Simulation summary

Calculations on tetragonal Co₃V₂ [I4/mmm] with MACE-MPA-0 (machine-learned potential) yield a lowest optical phonon at the zone centre (negative if imaginary) of 88.86 cm⁻¹. Calculations on trigonal In₅AlAs₃Bi₃ [P3m1] (-2% uniaxial strain along [11-20]) with PBEsol yield a lowest optical phonon at the zone centre (negative if imaginary) of 17.15 cm⁻¹. Calculations on triclinic Zr₂Hf₄Mg₃ [P1̄] with PET-MAD-S 1.6 (machine-learned potential) yield a lowest optical phonon at the zone centre (negative if imaginary) of 74.69 cm⁻¹. Calculations on tetragonal Cu₄Sb [I4/m] with HSE06 yield a lowest optical phonon at the zone centre (negative if imaginary) of 97.19 cm⁻¹. With PBEsol, we obtain for orthorhombic AlTiSi [Cmcm] a lowest optical phonon at the zone centre (negative if imaginary) of 172.4 cm⁻¹, an electron-phonon coupling constant λ of 0.262 and an electrons' mean free path at 300 K of 10.81 nm. Calculations on tetragonal Zn₄S₂SeTe [P4̄m2] with Stillinger-Weber (force field) yield a lowest optical phonon at the zone centre (negative if imaginary) of 73.26 cm⁻¹. With PET-MAD-S 1.6 (machine-learned potential), we obtain for tetragonal Zn₄BeTe₅ [I4̄m2] a lowest optical phonon at the zone centre (negative if imaginary) of 45.90 cm⁻¹, a mean lattice thermal conductivity at 300 K of 17.73 W/(m K), a lattice thermal conductivity across the c axis at 300 K of 19.86 W/(m K) and a mean lattice thermal conductivity at 300 K with a single isotope of each element of 18.49 W/(m K). Calculations on tetragonal B₂NP [P4̄m2] with r²SCAN yield a lowest optical phonon at the zone centre (negative if imaginary) of 427.9 cm⁻¹. Calculations on TiSnPtSe6 [P3m1] (+1.2% biaxial strain in the (0001) plane) with rVV10 yield a lowest optical phonon at the zone centre (negative if imaginary) of 22.12 cm⁻¹. Calculations on monoclinic Sn₂Cu₂Ca [C2/m] with HSE06 yield a lowest optical phonon at the zone centre (negative if imaginary) of 97.15 cm⁻¹. Calculations on monoclinic Sn₂Ge₂STe₂Se [Pm] with r2SCAN+rVV10 yield a lowest optical phonon at the zone centre (negative if imaginary) of 29.32 cm⁻¹. With PBEsol, we obtain for tetragonal MgHgC₄N₄S₄ [I4̄] a lowest optical phonon at the zone centre (negative if imaginary) of 35.13 cm⁻¹, a mean electronic relative permittivity of 3.287, a long-wavelength refractive index (mean over directions) of 1.813 and a birefringence (extraordinary less ordinary index) of -0.143.